Simulation summary

* fluorine-terminated silicon (100) in the 2×1 reconstruction (one F at each end of every dimer), one impact of a neutral 25 eV Ar atom, incident along the normal, aimed at a point 0.1 Å from the middle of the widest gap between the top atoms, on a line that passes 1.89 Å from Si 1.2 Å below the top and 0.15 Å from Si 2.5 Å below the top, slab at 0 K, depths below the host's highest atom, negative above it: r2SCAN molecular dynamics (remark: one trajectory, not a mean) instantaneous slab kinetic energy (t = 1.2 fs) 0.00 eV, instantaneous slab kinetic energy (t = 7.1 fs) 0.00 eV, instantaneous slab kinetic energy (t = 13 fs) 0.00 eV, instantaneous slab kinetic energy (t = 18.9 fs) 0.01 eV, instantaneous slab kinetic energy (t = 24.9 fs) 0.02 eV, instantaneous slab kinetic energy (t = 31 fs) 0.06 eV
* pristine platinum (111) surface, one impact of a neutral 6.8 eV Xe atom, incident at 30° from the normal, on a line that passes 0.85 Å from Pt at the top and 1.93 Å from Pt at the top, slab at 0 K, depths below the host's highest atom, negative above it: r2SCAN molecular dynamics (remark: one trajectory, not a mean) instantaneous slab kinetic energy (t = 160.5 fs) 1.95 eV, instantaneous slab kinetic energy (t = 196.5 fs) 1.77 eV, instantaneous slab kinetic energy (t = 232.5 fs) 1.21 eV, instantaneous slab kinetic energy (t = 268.5 fs) 1.30 eV, instantaneous slab kinetic energy (t = 304.5 fs) 1.63 eV, instantaneous slab kinetic energy (t = 346.5 fs) 2.11 eV
* bare W(100), one impact of a neutral 25 eV He atom, incident along the normal, on a line that passes 1.36 Å from W at the top and 1.23 Å from W 1.5 Å below the top, slab at 0 K, depths below the host's highest atom, negative above it: r2SCAN molecular dynamics (remark: one trajectory, not a mean) instantaneous slab kinetic energy (t = 0.4 fs) 0.00 eV, instantaneous slab kinetic energy (t = 2.2 fs) 0.00 eV, instantaneous slab kinetic energy (t = 4.1 fs) 0.00 eV, instantaneous slab kinetic energy (t = 6 fs) 0.00 eV, instantaneous slab kinetic energy (t = 8 fs) 0.00 eV, instantaneous slab kinetic energy (t = 10 fs) 0.03 eV
* fluorinated monoclinic HfO2(-111), with 18.3 F per nm², one impact of a neutral 15 eV Ar atom, incident along the normal, aimed at a point 0.1 Å from the highest Hf atom, on a line that passes 0.54 Å from F 1.8 Å above the top and 0.10 Å from Hf at the top, slab at 0 K, depths below the host's highest atom, negative above it: r2SCAN molecular dynamics (remark: the total energy wasn't well conserved; one trajectory, not a mean) instantaneous slab kinetic energy (t = 245.9 fs) 4.22 eV, instantaneous slab kinetic energy (t = 287.9 fs) 4.61 eV